Cu1 In2 Li1 Se1 Te3 in #8 was studied in SCAN (remark: doubtful: it includes the strain energy of another functional's geometry), where its energy of mixing from LiCuIn2Te4 and LiCuIn2Se4 in the I-42m structure equals 6.978 meV/atom.